compound  space group  case  functional  remark  result
Sr2ZrTiO6  I4/m  neutral v_Sr defect, 30-site supercell  GGA-PBEsol  doubtful: the moment doesn't fit the electron count, so bands are partly filled on this k-mesh  total spin magnetic moment of the cell 1.823 μ_B; maximum local spin moment 0.131 μ_B
Ga2AlPAs2  P3m1  neutral Cu interstitial, 24-atom cell  BLYP  doubtful  total spin magnetic moment of the cell 0.270 μ_B; maximum local spin moment 0.058 μ_B
Sc2In2GaN5  R3m  neutral N_i defect, 30-site supercell  GGA-PBEsol  doubtful  total spin magnetic moment of the cell 1 μ_B
ordered Ge0.5Si2.5N4  I-4  neutral v_Si defect (site 1 of 2), 28-site supercell  LDA  -  total spin magnetic moment of the cell 4 μ_B; maximum local spin moment 0.744 μ_B
Bi2O2Se  I4/mmm  neutral Bi vacancy, 25-atom cell  WC  doubtful: the moment doesn't fit the electron count, so bands are partly filled on this k-mesh  total spin magnetic moment of the cell 1.244 μ_B; maximum local spin moment 0.184 μ_B
rock-salt RbI  Fm-3m  Te substituting for I, 1 in 16  GGA-PBE  -  total spin magnetic moment of the cell 1 μ_B
InAl2P2As  P3m1  neutral v_P defect (next to 3 Al and 1 In), 24-site supercell  r²SCAN  doubtful: the moment doesn't fit the electron count, so bands are partly filled on this k-mesh  total spin magnetic moment of the cell 0.777 μ_B; maximum local spin moment 0.052 μ_B
CsCaCl3  Cmmm  Lu_Ca defect, at a (110) biaxial strain of -1.5% (ordered structure's axes), site fraction 1/6  HSE06+D3(BJ)-ATM  doubtful  total spin magnetic moment of the cell 0.996 μ_B
MgCdIn4O8  F-43m  neutral Mg_In defect, 28-site supercell  r²SCAN  -  total spin magnetic moment of the cell 1 μ_B; maximum local spin moment 0.162 μ_B
BaPbAlTaO6  I-4m2  N_O defect, 1 in every 18 substituted  LDA  -  total spin magnetic moment of the cell 0.981 μ_B; maximum local spin moment 0.689 μ_B
AlVC2  P63mc  neutral Al vacancy, 32-atom cell  GGA-PBEsol  doubtful: the moment doesn't fit the electron count, so bands are partly filled on this k-mesh  total spin magnetic moment of the cell 1.999 μ_B; maximum local spin moment 0.194 μ_B
HfSnSSe3  P3m1  Br_Se defect (site 2 of 3), doped with 16.7% bromine  WC  doubtful  total spin magnetic moment of the cell 0.391 μ_B; maximum local spin moment 0.193 μ_B
YNbO4  P2/c  neutral Nb vacancy, 24-atom cell  r²SCAN  -  total spin magnetic moment of the cell 5 μ_B; maximum local spin moment 0.883 μ_B
ordered Sn0.2Si0.8C  P3m1  neutral v_Si defect (site 3 of 4), 30-site supercell  GGA-PBEsol  doubtful: the moment doesn't fit the electron count, so bands are partly filled on this k-mesh  total spin magnetic moment of the cell 0.723 μ_B; maximum local spin moment 0.278 μ_B
InAl2N3  P3m1  Se_N defect (site 4 of 6), 1 in every 18 substituted  LAK  doubtful  total spin magnetic moment of the cell 0.125 μ_B; maximum local spin moment 0.007 μ_B
BN  F-43m  Zn substituting for B, 12.5% Zn  GGA-PBE  doubtful  total spin magnetic moment of the cell 0.418 μ_B; maximum local spin moment 0.058 μ_B
graphite (C)  P6_3/mmc  neutral F_i defect, 36-site supercell  rVV10  doubtful: the moment doesn't fit the electron count, so bands are partly filled on this k-mesh  total spin magnetic moment of the cell 0.556 μ_B; maximum local spin moment 0.058 μ_B
Fe2SiO4 spinel  -  Al_Si defect, 1 in every 4 substituted  LDA  -  total spin magnetic moment of the cell 33 μ_B; maximum local spin moment 3.597 μ_B
thortveitite-type Mn2V2O7  -  neutral Va_O defect (2-fold site), 33-site supercell  GGA-PBE  -  total spin magnetic moment of the cell 32 μ_B; maximum local spin moment 3.766 μ_B
α-CuAlCl4  -  Hg_Al defect, 1 in every 4 substituted  r²SCAN  -  total spin magnetic moment of the cell 1 μ_B; maximum local spin moment 0.193 μ_B
ScInGa2O6  R3  Cd_In defect, 1 in every 4 substituted  GGA-PBE  -  total spin magnetic moment of the cell 1 μ_B; maximum local spin moment 0.096 μ_B
KLi2PS4  I-42m  neutral S-on-P antisite, 32-atom cell  GGA-PBE  -  total spin magnetic moment of the cell 0.994 μ_B; maximum local spin moment 0.106 μ_B
Sc2LaAlO6  R3  Sn_Al defect, 1 in every 4 substituted  GGA-PBE  -  total spin magnetic moment of the cell 1 μ_B; maximum local spin moment 0.332 μ_B
CdZn3O4  R3m  N substituting for O (site 4 of 4), 25% N  GGA-PBE  doubtful  total spin magnetic moment of the cell 0.146 μ_B; maximum local spin moment 0.066 μ_B